First-principles data

Formula & Space group & Theory & Average distance between Cs and its 20 nearest neighbours [Å] & Average distance between Rb and its 20 nearest neighbours [Å] \\
\hline
CsRbAg$_{6}$Se$_{4}$ & Cm, no. 8 & HSE06 & 4.102 & 4.094 \\